Calculated properties

Within MVS, Hf substituting for Y in MgY2Sn9 (space group P4/mmm) (1 in 4) is found to have a density of states within about 0.4 eV of the Fermi level of 0.427 states/eV per atom.

Within PBEsol+SOC, CrCs2F6 (1 1 0) (space group Fm-3m) (t_film = 6.3 Å) (remark: doubtful: it includes the strain energy of another functional's geometry) is found to have a surface energy of 0.14 J/m2.

Te substituting for Se (site 1 of 2) in a sheet of ZrSe2I2 (1 in 12) was studied in r²SCAN (remark: doubtful), where its ionization potential equals 6.04 eV.

Within optB86b-vdW, AgBGeO4 (1 0 0) (space group I-4) (t_film = 9.7 Å) is found to have an ionization potential of 5.56 eV.

Within HSE, Co3Mn2Si (0 1 0) (space group Cmmm) (t_film = 11.9 Å) (remark: doubtful: it includes the strain energy of another functional's geometry) is found to have a surface energy of 1.89 J/m2.

Within r²SCAN, ZnPd2Ca2 (space group C2/m) is found to have a volume of 21.2 Å³/atom.

Within DD-RSH-CAM, a bismuth dopant on a manganese site (Bi_Mn) in MnCa2O3 (space group P-3m1) (1 out of 4) (remark: doubtful) is found to have a net spin moment of the cell of 14.02 μB.

An iron dopant on a silicon site (Fe_Si) in ordered MgGe0.5Si0.5N2 (space group Pmn21) (1 out of 4) was studied in CAM-B3LYP, where its computed gap between filled and empty levels equals 4.294 eV, its net spin moment of the cell equals 4 μB and its largest spin moment on one atom equals 3.248 μB.

Within HISS, Zn2CdO3 (0 1 0) (space group Cc) (t_film = 15.1 Å) (remark: doubtful: it includes the strain energy of another functional's geometry) is found to have a surface energy of 0.99 J/m2.

Within r²SCAN, Ba substituting for Sc in AlB2-type ScB2 (space group P6/mmm) (1 in 8) is found to have a lattice constant a of 3.179 Å, a lattice constant c of 3.709 Å, a mean distance from the doped site to its 12 nearest neighbours of 2.750 Å and a change in volume per atom of 7.636 %.

AlZr4C2Sb (11-20) (space group P-6m2) (t_film = 5.0 Å) was studied in SOGGA, where its work function equals 3.62 eV.

Within LDA, CaSr2P2O8 (space group R-3m) is found to have an electron effective mass of 0.54 m_e.

Ge2Sn4S4TeSe (space group Cm) was studied in r²SCAN, where its density equals 4.953 g/cm³, its mean distance to the nearest neighbour equals 2.634 Å, its lattice constant a equals 6.016 Å, its lattice constant b equals 17.99 Å, its lattice constant c equals 11.84 Å and its β of the conventional cell equals 91.67 °.

Ge substituting for Ta (13-fold site) in Ta2Se (space group P4/nmm) (25% Ge) was studied in HISS, where its density of states within about 0.4 eV of the Fermi level equals 0.383 states/eV per atom.

A cadmium dopant on a scandium site (Cd_Sc) (site 2 of 2) in HfPbSc2O6 (space group R3) (1 out of 8) was studied in TM, where its net spin moment of the cell equals 1 μB and its largest spin moment on one atom equals 0.207 μB.

Within HSE, BiF2Cl (space group Cmcm) is found to have a volume of 17.7 Å³/atom.

A tellurium dopant on a chlorine site (Te_Cl) (2-fold site) in NbCl3I (space group C2/m) (1 out of 18) was studied in rVV10, where its substitution energy equals 2.28 eV.

Al3IrTa2 (space group P63/mmc) was studied in HSEsol+SOC, where its computed band gap equals 0.00 eV.

Neutral antisite scandium on the copper sublattice (Sc_Cu) in CuFe2Sc5 (space group Fmmm) (simulation box of 32 atoms) was studied in r²SCAN, where its mean outward shift of the defect site's first shell of neighbours equals 0.151 Å and its largest shift of a host atom equals 0.217 Å.

Within HSE, a magnesium dopant on an antimony site (Mg_Sb) in Cu2LiSbSe4 (space group I-42m) (1 out of 4) is found to have a computed widest gap near the Fermi level of 0.582 eV and a computed gap between filled and empty levels of 0.000 eV.

Within SevenNet-0 (machine-learned potential), a platinum dopant on a palladium site (Pt_Pd) (11-fold site) in AuPd5As (space group P4/mmm) (1 out of 20) is found to have a substitution energy of 0.12 eV.

Within GGA-PBEsol, neutral antisite phosphorus on the arsenic sublattice (P_As) in InBPAs (space group Pmm2) (32-atom supercell, elemental reference states) is found to have a formation energy of -0.32 eV.

Within r2SCAN+rVV10, MoTaS3Te (space group P2/m) is found to have a mean spacing of the layers of 6.553 Å.

The (010) surface of SnSi3CGe3 (space group Amm2) (20.6 Å film) was studied in BEEF-vdW, where its computed band gap equals 0.00 eV.

Within GGA-PBEsol, Sb substituting for Bi (3-fold site) in CaBi2TiO6 (space group R3) (1 in 6) is found to have a substitution energy of -0.02 eV.

Within HSE, magnesium metavanadate (0 0 1) (space group C2/c) (t_film = 10.8 Å) is found to have an ionization potential of 9.36 eV.

Within HSE, the (101) surface of Sc5PtIn4 (space group P4/mmm) (9.6 Å film) is found to have a work function of 3.50 eV.

Al4FeMn (1 0 1) (space group P4/mmm) (t_film = 8.5 Å) was studied in PBEsol+DMFT, where its largest lasting moment of a d shell in the paramagnet equals 2.807 μB and its largest instantaneous moment of a d shell equals 3.132 μB.

Within optB88-vdW, a neutral Mg vacancy (4-fold site) in Mg5Zn4Al4 (space group P-1) (26-atom cell, from the pure elements) (remark: doubtful: it includes the strain energy of another functional's geometry) is found to have a formation energy of 0.66 eV.

Se substituting for Sb in a sheet of GeSbTe3 (1 in 8) was studied in GGA-PBEsol, where its density of states within about 0.4 eV of the Fermi level equals 0.424 states/eV per atom.

A zinc dopant on an aluminum site (Zn_Al) (site 1 of 2) in Al3Ba2 (space group P-1) (1 out of 18) was studied in r2SCAN+SOC, where its density of states within about 0.4 eV of the Fermi level equals 0.558 states/eV per atom.

Bi16In15Hf (space group I-4m2) was studied in vdW-DF-cx, where its density of states within about 0.4 eV of the Fermi level equals 0.399 states/eV per atom.